Calculated properties

[r2SCAN meta-GGA] perovskite YTiO3 [Pnma]: crystallographic density Dx = 5.33 g cm⁻³, E_hull (compound itself excluded from the hull) = 22 meV/atom, energy of cohesion = 7.00 eV atom⁻¹
[r2SCAN meta-GGA] Mo3Co3N [Fd-3m]: V/N = 11.9 Å3/atom
[r2SCAN meta-GGA] Ni2TiSn [Fm-3m], (210) surface, no spin: workfunction = 4.29 eV
[r2SCAN meta-GGA] (100)-oriented AuO surface [C2/m]: ionization potential = 5.44 eV
[HSE06 hybrid DFT] Sr5Sn2P6 [Pbam]: net magnetization = 0.00 Bohr magnetons per atom
[r2SCAN+rVV10] CsCu2Ti2Te8 [Cm]: computed energy gap = 0.00 eV
[r2SCAN meta-GGA] (110)-oriented RuIn32As7P24 surface [P1]: surface formation energy = 0.66 J/m2
[r2SCAN meta-GGA] MnCoGa2 [P4/mmm]: crystallographic density Dx = 8.22 g cm⁻³, E_hull (compound itself excluded from the hull) = 49 meV/atom, energy of cohesion = 3.59 eV atom⁻¹, DOS at EF = 0.40 per eV per atom
[r2SCAN meta-GGA] (105)-oriented AgCuAl2S4 surface [I-42m]: surface formation energy = 0.58 J/m2
[r2SCAN meta-GGA] (310)-oriented Pu2C3-type yttrium sesquicarbide surface: surface formation energy = 1.21 J/m2
[r2SCAN meta-GGA] (110)-oriented Sn7TaW8O32 surface [P1]: surface formation energy = 0.48 J/m2
[r2SCAN meta-GGA] one-dimensional long-period superstructure PdCu3 [P4/mmm], (001) surface: surface formation energy = 1.77 J/m2